- WMoS3Se (Cm), Fe substituting for Mo (next to 5 S and 1 Se), 1 in 4: r2SCAN+rVV10 (remark: doubtful: it includes the strain energy of another functional's geometry) substitution energy 3.13 eV
- rock-salt NbC (Fm-3m), (110) surface, 6.3 Å film: PBEsol mean distance to the nearest neighbour 2.121 Å, distance between the film's outermost nuclei 4.694 Å, shortest distance between two atoms 2.076 Å
- Al2InN3 (P63mc), oxygen substitutional on nitrogen (next to 1 Al and 3 In), 1 of 18 replaced: MACE-MPA-0 (machine-learned potential) substitution energy -2.78 eV
- ordered Ge0.875Si0.125 (R3m), arsenic substitutional on germanium (site 2 of 7), 3.57% As substitution: r2SCAN+rVV10 calculated gap between filled and empty levels 0.000 eV